Computed values

In3Ga3N4As2 [P3m1] by WC (remark: doubtful: it includes the strain energy of another functional's geometry) => formation energy -0.14 eV atom⁻¹
Y3AlN4 [R-3m, rhombohedral] by SevenNet-0 (machine-learned potential) => formation energy -1.47 eV atom⁻¹
WVC [Pna21] by r²SCAN => formation energy -0.38 eV atom⁻¹
ScAsO4 [I41/a] by GGA-PBEsol => formation energy -2.34 eV atom⁻¹
1T-TiSSe by r2SCAN+rVV10 (remark: doubtful: it includes the strain energy of another functional's geometry) => formation energy -1.44 eV atom⁻¹
TaVO5 [Pmn21, orthorhombic] by DFT-LDA (remark: doubtful: it includes the strain energy of another functional's geometry) => formation energy -2.87 eV atom⁻¹
AgCuSnBi [P3m1, trigonal] by GGA-PBEsol => formation energy 0.02 eV atom⁻¹
ZrPb4Ge5 [I-4, tetragonal] by LAK => formation energy 0.24 eV atom⁻¹